Simulation summary

a-InGaZnO$_4$ model prepared by cooling at 270 K/ps, Zn atom (bonded to 4 O; 2.77 Å from the defect) at an O vacancy holding one H (charge +1; as H on metal; the missing O was bonded to 1 Ga and 3 Zn; nearest metals Ga at 1.8 Å, Zn at 2.1 Å, Zn at 2.3 Å, Zn at 2.8 Å and Zn at 2.9 Å) / LAK on r2SCAN geometries (remark: such values missed their lab check; a learned potential made the glass) / ⁶⁷Zn quadrupolar coupling constant C_Q 35.3 MHz